Computed values

formula & symmetry & functional & remark & ΔE_mix vs. I41/amd CaCrO4 and I41/amd CaMoO4 [meV/atom] \\
\hline
Ca2CrMoO8 & I-4m2 & hybrid DFT (HSE06) & doubtful: it includes the strain energy of another functional's geometry & -0.520 \\